{"formula": "wurtzite GaN", "sg": "P63mc", "case": "substitutional copper on the gallium site, charge -1, spin 1/2, about Cs symmetry, nucleus: Ga with 4 N at 1.90 to 1.96 Å, 3.17 Å from the atom with the most spin, mean of 2 alike", "xc": "DD-PBE0 on HSE06 geometries", "⁶⁹Ga quadrupole coupling constant [MHz]": -15.1, "net spin within the atom's Voronoi cell [electrons]": -0.001}